[DFT (PBE)] rhombohedral elemental bismuth(0001) in R-3m, #166, film 11.6 angstroms in thickness (remark: doubtful): density of states within about 0.2 eV of the Fermi level = 0.098 states/eV per atom